DFT results

GGA-PBE predicts that a (100)-oriented surface of CdMnTe₂ (Pmn2₁, #31) (6.9-Å-thick slab) (remark: not the ground state) has a surface formation energy of 0.25 J m-2.
MACE-MPA-0 (machine-learned potential) gives a (101̄0)-oriented surface of NiAs-type NiBi (P6₃/mmc, #194) (3.6-Å-thick slab) a surface formation energy of 0.65 J m-2.
PET-MAD-S 1.6 (machine-learned potential) predicts that a (010)-oriented surface of Ti₃SeS₂ (Cm, #8) (9.8-Å-thick slab) has a surface formation energy of 1.48 J m-2.
r2SCAN meta-GGA predicts that the (001) surface of CoAl (C2/m) (3.9 Å film) (remark: doubtful: it includes the strain energy of another functional's geometry) has a surface formation energy of 2.00 J m-2.
GGA-PBEsol predicts that a (010)-oriented surface of E-phase TiNiSi (7.3-Å-thick slab) has a surface formation energy of 2.83 J m-2.
GGA-PBEsol predicts that the (11-20) surface of TiCu (P-6m2) (5.3 Å film) has a surface formation energy of 1.78 J m-2.
MACE-MPA-0 (machine-learned potential) gives a (111)-oriented surface of vacancy-ordered double perovskite Cs₂TeI₆ (20.1-Å-thick slab) a surface formation energy of 0.04 J m-2.
SevenNet-l3i5 (machine-learned potential) gives a (110)-oriented surface of Li₂AgIn (F4̄3m, #216) (6.9-Å-thick slab) a surface formation energy of 0.53 J m-2.
GGA-PBEsol predicts that the (11-20) surface of AlB2-type TiB2 (P6/mmm) (6.0 Å film) has a surface formation energy of 4.39 J m-2.
PET-OMat-S (machine-learned potential) gives a (101̄0)-oriented surface of HfTiN₂ (P3̄m1, #164) (7.9-Å-thick slab) a surface formation energy of 1.54 J m-2.
r2SCAN meta-GGA predicts that a (0001)-oriented surface of MoPb₂ (P6₂22, #180) (12.6-Å-thick slab) has a surface formation energy of 0.63 J m-2.
r2SCAN meta-GGA predicts that a (001)-oriented surface of W₂MoSi₆ (C222, #21) (6.6-Å-thick slab) has a surface formation energy of 2.17 J m-2.
DFT-LDA gives the (11-20) surface of wurtzite GaSb (P63mc) (6.5 Å film) (remark: doubtful: it includes the strain energy of another functional's geometry) a surface formation energy of 0.60 J m-2.
MACE-MPA-0 (machine-learned potential) predicts that the (101) surface of BaRu2P2 (I4/mmm) (3.8 Å film) has a surface formation energy of 1.23 J m-2.
CHGNet 0.3.0 (machine-learned potential) gives a (100)-oriented surface of Ni₃IrGe₂Si₂ (I4mm, #107) (6.9-Å-thick slab) a surface formation energy of 0.48 J m-2.
r2SCAN meta-GGA predicts that a (010)-oriented surface of CoPtSi₂ (Pmc2₁, #26) (5.9-Å-thick slab) has a surface formation energy of 2.24 J m-2.